First-principles data

r²SCAN predicts that a chemically disordered alloy of Ga0.75In1.25O3 (R-3c, #167) has a formation energy of -1.9 eV/atom. r2SCAN+rVV10 predicts that SrRuB (P4/nmm, #129) has a formation energy of -0.3 eV/atom. r²SCAN gives a chemically disordered alloy of Ca3Ge0.476Pb0.524O (Pm-3m, #221) a formation energy of -1.8 eV/atom. r2SCAN+U gives Bi2NiO6 (P42/mnm, #136) a formation energy of -1.1 eV/atom. r²SCAN gives a chemically disordered alloy of CuFe0.75B0.25S2 (I-42d, #122) a formation energy of -0.5 eV/atom. In experiments on PrAs (Fm-3m), the formation enthalpy is -73.4 kcal/mol (NaCl structure). r2SCAN+rVV10 predicts that rock salt praseodymium monoarsenide has a formation energy of -1.8 eV/atom. r²SCAN predicts that a chemically disordered alloy of In1.5Lu0.5Si2O7 (C2/m, #12) has a formation energy of -2.8 eV/atom. r2SCAN+rVV10 predicts that PbAtF (P4/nmm, #129) has a formation energy of -1.6 eV/atom. r²SCAN gives V2Se3 (P21/m, #11) a formation energy of -1.0 eV/atom. r²SCAN gives CsNa8B21O36 (I-4) a formation energy of -2.6 eV/atom. In experiments on WO3 (P21/c), the formation enthalpy is -201.45 kcal/mol, or -2.1839 eV/atom (298 K, yellow form). r²SCAN gives h-tungstia (P6/mmm, #191) a formation energy of -2.3 eV/atom. r2SCAN+U predicts that CaMn7O12 (Im-3) has a formation energy of -2.2 eV/atom. r²SCAN gives a random alloy of CoSnTa (I4/mcm) a formation energy of 0.0 eV/atom. r²SCAN gives Sc12Ni6Ge (Im-3, #204) a formation energy of -0.4 eV/atom. r2SCAN+rVV10 predicts that a chemically disordered alloy of PbSe0.114Te0.886 (Fm-3m, #225) has a formation energy of -0.5 eV/atom. r²SCAN gives a chemically disordered alloy of Gd0.5Lu1.5O3 (Ia-3, #206) a formation energy of -3.8 eV/atom. r2SCAN+rVV10 gives TlTcBr6 (C2/m, #12) a formation energy of -0.6 eV/atom. r2SCAN+rVV10 gives InAsSe (Pnma) a formation energy of -0.4 eV/atom. r²SCAN predicts that Ruddlesden–Popper La4Co3O10 (P21/c, #14) has a formation energy of -2.7 eV/atom. r2SCAN+U+rVV10 predicts that MoO(PO4) (P4/n) has a formation energy of -2.2 eV/atom. r2SCAN+rVV10 gives belloite (Cu(OH)Cl) a formation energy of -0.9 eV/atom. r²SCAN predicts that a chemically disordered alloy of CuSc0.767Al0.233O2 (R-3m, #166) has a formation energy of -2.5 eV/atom. r2SCAN+rVV10 predicts that PuS2I2 (C2/m) has a formation energy of -1.1 eV/atom. r2SCAN+rVV10 predicts that a chemically disordered alloy of Nb0.048Sn0.952Se2 (P-3m1, #164) has a formation energy of -0.5 eV/atom.